Computed values

We ran r²SCAN on interstitial carbon (C_i) diffusion in cubic scandium(III) oxide (path: the lowest for long-range travel, charge -2) (remark: a rival form or path lies close; not checked against measurements) and found that its ΔV_m (> 0 if the migration barrier rises under compression) is -1.8 Å3, its strain derivative of the migration barrier for biaxial strain in the (001) plane (tensile positive), minimum over orientations is 8 meV/%, its highest slope of migration energy vs. tensile biaxial strain in the (001) plane among hop orientations is 37 meV/%, its (∂E_m/∂ε)_min over orientations, uniaxial stress along [110], tension positive is -126 meV/% and its max. dE_m/dε over orientations (uniaxial stress ∥ [110], tensile ε > 0) is 144 meV/%. When Al on Ga's site next to a vacancy of Ga in wurtzite GaN (space group P63mc) (charge -1, C1 symmetry, local vibrational mode: the 2nd highest of 5, in a phonon gap) is calculated with HSE06 at r2SCAN's lattice (remark: its lab check passed, but had no case like this), the harmonic wavenumber ν̃ is 458 cm⁻¹. We ran ωB97M-V/SMD//B3LYP-D4 on TS3, F⁻ cleavage of the Si-N bond of Si(OH)3-NHSi(NH2)3 (SiN_x cluster), aqueous (3 further explicit waters, etchant at 1 mol/L, associative path; at this point: Si-N breaks) and found that its bond order (Wiberg) of the Si–N linkage to the departing fragment is 0.22, its IAO partial charge of the central Si is 1.87 e and its net atomic charge of the leaving N from IAO population analysis is -0.98 e. We ran rev-vdW-DF2 on AlH2(CH3) on η2-CuAl(001) with mixed Al/Cu termination (cell axes ordered b < c < a) and found that its shortest adsorbate-to-substrate Al–Cu bond distance is 2.61 Å, its shortest bond from adsorbate Al to surface Al is 2.71 Å, its shortest adsorbate-to-substrate H–Al bond distance is 1.72 Å, its intra-adsorbate Al–C bond length is 1.97 Å, its intra-adsorbate C–H bond length is 1.10 Å and its longest Al–H bond in the adsorbed species is 1.77 Å.